DFT results

rev-vdW-DF2 run on OH adsorbed on Mo(111) (remark: this method missed its lab check) finished: formation energy (reference species: H2O(g), H2(g)) = -1.27 eV
HISS run on oxygen interstitial in low-density a-InGaZnO4 with a density of 4.75 g cm⁻³, at a site where it rests at charge 0 as a peroxide ion, with O bonded to Ga at 1.86 Å, and O bonded to Zn at 1.97 Å, In at 2.14 Å, Fermi level at the conduction band minimum, against ½O2 (remark: a learned potential made the glass; not checked against measurements, and a related check on crystals missed; one site in one model) finished: energy of formation for charge state 0 = 0.85 eV, energy of formation for charge state -2 = -1.62 eV
r2SCAN+rVV10//rev-vdW-DF2 run on cyclo[C(C(CH)(CH3))CHCHC(CH2)CHCH] adsorbate on the (10-11) surface of ruthenium (remark: the same calculation in rev-vdW-DF2 missed its lab check) finished: formation energy (reference species: CH4(g), H2(g)) = 7.26 eV
rev-vdW-DF2 run on adsorbed Mo(HBr)N on β-phase Mo2N(001) with a mixed Mo–N termination (remark: this method missed its lab check) finished: formation energy relative to Mo(s), HBr(g), NH3(g) and H2(g) = 0.55 eV